## SrPdSb (P63/mmc), neutral B interstitial, 24-atom cell
r2SCAN results
max. displacement of host atoms: 1.550 Å

## two-layer pseudowollastonite (CaSiO3), sodium replacing calcium (site 1 of 2), 1 out of 6
DD-r2SCANH results
total magnetic moment per cell: 1 μB
maximum atom-resolved spin moment: 0.193 μB

## Pt2B (P63/mmc, No. 194), selenium replacing boron, 1 out of 8
vdW-DF2 results
near-Fermi-level density of states (DOS, window half-width ≈ 0.4 eV): 0.490 states/eV per atom

## CaMgNbN3 (C2)
r2SCAN results
mean interatomic distance between calcium and its 5 nearest neighbouring atoms: 2.316 Å
mean interatomic distance between magnesium and its 5 nearest neighbouring atoms: 2.301 Å

## NbBiBa2O6 (C2/m, No. 12), (010) surface plane, 6.0 Å slab
r2SCAN results
surface formation energy: 0.46 J/m^2

## MnCrSe4 (P2/m, No. 10)
rVV10 results
remark: without LO-TO splitting
highest-frequency Γ mode without LO–TO splitting: 257 cm^-1

## W3Ta2MoAl2 (Pm)
PBEsol results
Voigt–Reuss–Hill shear modulus: 128.0 GPa
Young's modulus (Voigt–Reuss–Hill average): 325.2 GPa
max. Γ phonon freq. (computed cell): 338.7 cm^-1
energy relative to the composition-weighted average of W3Mo3Al2 and W3Ta3Al2 in their Pmm2 forms: -26.75 meV per atom
ν (Hill average): 0.271
longitudinal sound speed in the polycrystalline material: 5.385 km s⁻¹

## AuLaBa2 (P4mm, No. 99), (110) surface plane, 13.8 Å slab
HSE06 results
near-Fermi-level density of states (DOS, window half-width ≈ 0.2 eV): 1.078 states/eV per atom

## ZnSc4N3 (P63/mmc, No. 194)
r2SCAN results
formation enthalpy: -1.69 eV per atom

## Ga5Al3N4P4 (P1, No. 1)
HSE06 results
theoretical bandgap: 1.23 eV

## AuMnY2C (P4/mmm, No. 123), oxygen replacing carbon, 1 out of 6
SOGGA results
near-Fermi-level density of states (DOS, window half-width ≈ 0.4 eV): 0.658 states/eV per atom
total magnetic moment per cell: 0.001 μB
maximum atom-resolved spin moment: 2.951 μB

## Zn2CdSeTe2 (I-4m2, No. 119), (100) surface plane, 10.7 Å slab
PBEsol results
EA: 3.92 eV

## SnZrO4 (Pmma, No. 51)
r2SCAN results
formation enthalpy: -2.77 eV per atom

## LuYGe2O7 (C2, No. 5)
PBEsol results
incompressibility: 130 GPa

## Cd6SSe4Te (C2, No. 5), (100) surface plane, 6.5 Å slab
GW (G₀W₀@r2SCAN) results
theoretical bandgap: 3.21 eV

## HfPo (P63/mmc, No. 194)
PBEsol results
formation enthalpy: -0.19 eV per atom

## Sc5In3N8 (Pmmm), neutral Sc vacancy (site 1 of 2), 32-atom cell, from the pure elements
PBEsol results
formation enthalpy: 9.12 eV

## Au2Ti (I4/mmm, No. 139), silicon replacing titanium, 1 out of 9
SevenNet-l3i5 (machine-learned potential) results
ΔE_sub: 1.67 eV

## Ag2CO3 (P21/m, No. 11), platinum replacing silver, 1 out of 12
PBEsol+SOC results
total magnetic moment per cell: 0.961 μB
maximum atom-resolved spin moment: 0.279 μB
maximum on-site orbital magnetic moment (absolute value): 0.115 μB

## Al2Pd5Y (Fmmm, No. 69)
N12 results
remark: doubtful
near-Fermi-level density of states (DOS, window half-width ≈ 0.4 eV): 0.279 states/eV per atom

## Mg2GeO4 (Fddd, No. 70), (001) surface plane, 13.5 Å slab
HISS results
valence band maximum below the vacuum level: 8.47 eV

## Zr2ScN3, film, in (10-10) orientation,, roughly 11 Å in thickness, a {211} face of the cubic parent, outermost nitrogen substituted with carbon
BEEF-vdW results
E_vac − EF: 4.14 eV

## Cr4N (Fdd2)
PET-OMat-S (machine-learned potential) results
formation enthalpy: -0.17 eV per atom

## Zr5Sb3Se (P63/mcm, No. 193), sulfur replacing selenium, 1 out of 4
r2SCAN results
near-Fermi-level density of states (DOS, window half-width ≈ 0.4 eV): 0.549 states/eV per atom

## KAsF6 (C2/m, No. 12)
HSE06 results
formation enthalpy: -2.54 eV per atom

## Na3Mg2BiO6 (C2/m), neutral Li interstitial, 36-atom cell
r2SCAN+D4 results
total magnetic moment per cell: 1 μB
maximum atom-resolved spin moment: 0.150 μB

## Ag12Zn3Ga (P4/mmm), neutral Ag vacancy (site 5 of 5), 32-atom cell, from the pure elements
r2SCAN-L results
remark: doubtful: it includes the strain energy of another functional's geometry
formation enthalpy: 0.38 eV

## AlFe3 (I4/mmm, No. 139), (100) surface plane, 8.0 Å slab
HSE06 results
remark: doubtful: the run may have ended in a false, metastable or unconverged electronic or spin state
magnetic moment: 2.03 μB/atom

## Sc2SeSTe (Cm, No. 8)
TM results
theoretical bandgap: 0.32 eV

## Au2V3 (I4/mmm, No. 139), (110) surface plane, 4.3 Å slab
r2SCAN results
surface formation energy: 1.71 J/m^2

## GaInNAs (Cm, No. 8), phosphorus replacing nitrogen (next to 1 Ga and 3 In), 1 out of 8
r2SCAN+rVV10 results
near-Fermi-level density of states (DOS, window half-width ≈ 0.4 eV): 0.119 states/eV per atom

## Al2BaSi2 (I4/mmm, No. 139)
SOGGA results
formation enthalpy: -0.34 eV per atom